Computed values

crystal	space group	system	functional	remark	result
titanium at a Σ13 (431)[-111] symmetrical tilt grain boundary in body-centered cubic molybdenum	-	on Mo sites, solute coverage 3.95 atoms/nm²	LAK + Landauer transport	the same calculation in r2SCAN missed its lab check on pure metals' clean boundaries; the solute hardly binds there; the solute's site lies off the boundary plane; may not be converged	solute-induced increase in specific grain boundary resistance 0.044 fΩ m²; Sharvin-corrected specific resistance 0.907 fΩ m²; ⟨R⟩, average electron reflection probability 50.8 %; Landauer conductance per unit area 0.5598 ×10¹⁵ S/m²
Si	-	substitutional Cd (Cd_Si), charge +1, spin 3/2, about Td symmetry, nucleus: Si with 4 Si at 2.35 to 2.36 Å, 5.97 Å from the atom with the most spin, mean of 12 alike	DFT-HSE06	-	net spin within the atom's Voronoi cell 0.036 electrons; local s-channel spin population (PAW-sphere projection) 0.002 electrons; site-projected net spin of p character (PAW sphere) 0.015 electrons; integrated d spin density inside the atomic PAW sphere 0.001 electrons
AlCl3 adsorbed on dried amorphous SiO2, with strained, exposed Si and 1.4 free OH per nm²	-	coverage 0.69 per nm², intact	CCSD(T)-corrected RPA+rSE//r2SCAN+rVV10	not checked against measurements; one small patch, and a learned potential made the glass; counts from the monomer, though the vapour can be largely dimers; the surface is metastable, as it has a lower form; at best metastable, as a reacted form is lower in r2SCAN+rVV10	E_ads (negative for stable adsorption) -1.52 eV
AlHMe2 adsorbed on amorphous HfO2 with 6.7 OH per nm²	-	molecularly adsorbed at 0.84 per nm²	rev-vdW-DF2//r2SCAN+rVV10	not checked against measurements; one small patch, and a learned potential made the glass; counts from the monomer, though the vapour can be largely dimers	E_ads (negative for stable adsorption) -1.85 eV
the reaction Ta(NH)Br3* → Ta(HBr)NBr2* on N-terminated ε-TaN(10-11)	-	-	RPBE//rev-vdW-DF2	only an estimate, as no saddle converged	energy barrier for the surface reaction from the adsorbed initial state 1.91 eV
low-density a-InGaZnO4 model with ρ = 5.53 g·cm⁻³	-	In atom (bonded to 6 O at 2.10 to 2.61 Å), defect-free quenched configuration #5	DFT-r2SCAN	such values missed their lab check, which had only other elements; a learned potential made the glass; the sign means little, as η is near 1	nuclear quadrupole interaction constant C_Q(¹¹⁵In) -146 MHz; quadrupolar asymmetry 0.95
formation of MoCl* and Cl* from MoCl2* on the Mo/N-terminated β-Mo2N(001) slab	-	-	r2SCAN+rVV10//rev-vdW-DF2	the same calculation in rev-vdW-DF2 missed its lab check	energy barrier for the surface reaction from the adsorbed initial state 0.57 eV
bare Ru(0001) surface	-	reaction Ta(NMe2)5 → C10H29N5Ta* + H* (by C-H scission; Ta(NMe2)5 = pentakis(dimethylamido)tantalum) at a full inhibitor layer of acetic acid (bound by AcOH → C2H3O2* + ½ H2; 7.6 per nm²), A = 1.57 nm², P = 10 Pa	transition-state theory on r2SCAN+rVV10	not checked against measurements; from a constrained structure, not a true saddle; the inhibitors move aside, over an unknown barrier; with estimated vibrations	Arrhenius activation energy of the reaction from the adsorbed state at 250 °C 4.50 eV; log₁₀ of the Arrhenius prefactor for the surface reaction starting from the adsorbed state, in s⁻¹, at 250 °C 9.6; log10(k/s⁻¹) from the adsorbed state at 250 °C -33.8; base-10 logarithm of the reactive sticking coefficient, 250 °C -48.5
amorphous Si3N4 with 4.3 NH2 and 4.3 NH per nm²	-	reaction N-H* + ZrCp(NMe2)3 → N-Zr(NMe2)3* + CpH (ZrCp(NMe2)3 = (cyclopentadienyl)tris(dimethylamido)zirconium), 1.16 nm² cell, gas at 10 Pa	transition-state theory on HSE06-D3(BJ)//r2SCAN+rVV10	r2SCAN+rVV10 missed its lab check on sticking probabilities; includes a surface proton's move; its edge-sharing tetrahedra may be unusually reactive; one patch of a glass that a learned potential made; the slab has a lower form; with estimated vibrations	log10 of the net turnover frequency in s⁻¹ at 150 °C, neglecting competing reactions -8.1; log10 of the net turnover frequency in s⁻¹ at 250 °C, neglecting competing reactions -7.4; log10 of the net turnover frequency in s⁻¹ at 350 °C, neglecting competing reactions -6.9; log10 of the net turnover frequency in s⁻¹ at 450 °C, neglecting competing reactions -6.5
amorphous MoO3 surface bearing 4.1 OH groups per square nanometer, a model of the native oxide on Mo metal	-	reaction butanal → C4H7O* + H* (as an enolate), A = 1.46 nm², P = 10 Pa	transition-state theory on rev-vdW-DF2//r2SCAN+rVV10	this method missed its lab check on sticking probabilities; a by-product's leaving isn't counted; one patch of a glass that a learned potential made; the product can fall back, so it assumes a further step that takes 1 s; with estimated vibrations	log10 of the net turnover frequency in s⁻¹ at 150 °C, neglecting competing reactions -9.9; log10 of the net turnover frequency in s⁻¹ at 250 °C, neglecting competing reactions -10.8; log10 of the net turnover frequency in s⁻¹ at 350 °C, neglecting competing reactions -11.4; log10 of the net turnover frequency in s⁻¹ at 450 °C, neglecting competing reactions -11.9
activated complex through which MoOF4 and SiH(CH3)3 exchange ligands in the gas phase to form MoH(O)F3 and SiF(CH3)3	-	on the singlet potential energy surface	ωB97X-D3(BJ)	-	length of the forming Si–F bond 2.04 Å; MBO(Si···F) for the bond being formed 0.37
SiO2/Si(111)	-	O atom (bonded to 2 Si at 1.62 to 1.64 Å with an angle of 140°; 2.6 Å from the defect's centre; 5.1 Å into the amorphous SiO2 from the interface) at an O vacancy (charge 0; 5.6 Å into the amorphous SiO2 from the interface) in a stack	DFT-HSE06	one small model of the interface	ground-state IAO charge of O -0.91 e
monoclinic (P21/c) HfO2 with N on 1.56% of the anion sites and F on 1.56% of the anion sites	-	fully relaxed Hf32O62NF supercell	DFT-PBEsol	not checked against measurements	ε∞ (mean) 4.96
amorphous 4:2:3 indium-gallium-zinc oxide	-	O atom (bonded to 3 In; 2.37 Å from the defect) at interstitial H (charge +1; as a hydroxyl; nearest metals In at 2.6 Å, In at 2.7 Å, Zn at 2.9 Å, In at 3.2 Å and In at 3.3 Å)	DFT-r2SCAN	such values missed their lab check; a learned potential made the glass	¹⁷O quadrupole coupling C_Q (eQV_zz/h) 3.24 MHz; quadrupolar asymmetry 0.85
rutile GeO2	P42/mnm	F on O's site next to a vacancy of Ge, charge -2, spin 1/2, about Cs symmetry, nucleus: Ge with 6 O at 1.86 to 1.91 Å, 1.91 Å from the atom with the most spin	DFT-HSE06	the isotropic part lacks core polarization	isotropic component of the germanium-73 hyperfine tensor 11.1 MHz; b(⁷³Ge) (hyperfine tensor with A∥ = a + 2b) 0.28 MHz
4H-SiC	P6_3mc, hexagonal	Rh on the Si site (Rh_Si), 4H phase, 1×10²⁰ cm⁻³ defects on Si h sites, charge state +1, without free-carrier scattering, orientationally averaged	r2SCAN + T-matrix and Boltzmann transport	this method missed its lab check on dopants that give free carriers; the defect's scattering is probably a little low	κ_lat(200 K) 269 W/(m·K); κ_lat(400 K) 130 W/(m·K); κ_lat(600 K) 90.0 W/(m·K)
reaction of adsorbed cyclo[C(CHCH)CHCHCHCH] with adsorbed O to adsorbed cyclo[C(CHCH)CCHCHCH] and OH on Ir(211)	-	-	rev-vdW-DF2	not checked against measurements	reaction energy with each species adsorbed separately 0.02 eV
CuAl	C2/m, monoclinic	H at an interstitial site (H_i), angle between the a and c axes of 125°	RPBE	not checked against measurements	relative formation energy of H (most stable site = 0) under extreme Cu-rich conditions, at which a native defect forms at no energy cost 0.00 eV; relative formation energy of H (most stable site = 0) under extreme Al-rich conditions, at which a native defect forms at no energy cost 0.21 eV; ΔEf relative to the most stable H site (midpoint chemical potentials) 0.01 eV
the gas-phase reaction Ru(CH2CHCH2)2(cod) → RuH(CH2CHCH2)(cod) + CH2CCH2	-	cod: 1,5-cyclooctadiene	r2SCAN-D4//PBE0-D3(BJ)	not checked against measurements	reaction enthalpy at 298 K 219.7 kJ/mol
Lu-substituted wurtzite AlN (8.33% cation-site substitution)	-	(0001) film, in-plane biaxial strain -3%, a single quasi-random Al44Lu4N48 configuration	r2SCAN+rVV10	-	ECN of Al 4.0; mean bond length around Al 1.871 Å; ECN of Lu 4.0; mean bond length around Lu 2.105 Å; ECN of N 3.9; mean bond length around N 1.878 Å
Pca2_1 ZrO2 (101) slab in vacuum (8 cation layers)	-	Ps along c, 1×2 surface mesh, O²⁻ added to and removed from the positive and negative faces respectively, 1 each per 74 Å² cell	r2SCAN+rVV10	not checked against measurements	⟨dM–O⟩ for μ_2-O at the positive polar surface 2.00 Å; average Bader charge on O atoms bonded to 2 cations at the positively polarized surface -1.25 e; ⟨dM–O⟩ for μ_3-O at the positive polar surface 2.16 Å; average Bader charge on O atoms bonded to 3 cations at the positively polarized surface -1.33 e
bare Cu(111)	-	reaction HfCp(NMe2)3 → Hf(C5H5)(NMe2)2* + NMe2* (HfCp(NMe2)3 = (cyclopentadienyl)tris(dimethylamido)hafnium) at a full inhibitor layer of ethanol (bound by EtOH → C2H5O* + ½ H2; 4.7 per nm²), less one molecule per cell,, 1.48 nm² cell, gas at 10 Pa	transition-state theory on rev-vdW-DF2//r2SCAN+rVV10	not checked against measurements; a product has no bond to the surface, and might desorb; an unconfirmed saddle; includes a rearrangement of the surface; the inhibitors move aside, over an unknown barrier; the product can fall back, so it assumes a further step that takes 1 s; with estimated vibrations	log10 of the net turnover frequency in s⁻¹ at 150 °C, neglecting competing reactions -8.7; log10 of the net turnover frequency in s⁻¹ at 250 °C, neglecting competing reactions -10.3; log10 of the net turnover frequency in s⁻¹ at 350 °C, neglecting competing reactions -11.4
gas-phase ligand-exchange reaction CoCl2 + Al(CH3)3 → Co(CH3)Cl + Al(CH3)2Cl	-	-	CCSD(T)//ωB97X-D3(BJ)	not checked against measurements	enthalpy of reaction at 298 K -10.2 kJ/mol
interstitial H near the interface of pseudomorphic Al0.25Ga0.75As on GaAs(001)	-	5.6 Å into the Al0.25Ga0.75As from interface 1, bonded to 1 As + 1 Ga at charge +1, bonded to 1 Al at charge -1, Fermi level at the VBM of GaAs, against H2 molecules	DFT-HSE06	one site in one model; not checked against measurements	formation energy of the defect with charge q = +1 0.83 eV; formation energy of the defect with charge q = 0 2.02 eV; formation energy of the defect with charge q = -1 2.19 eV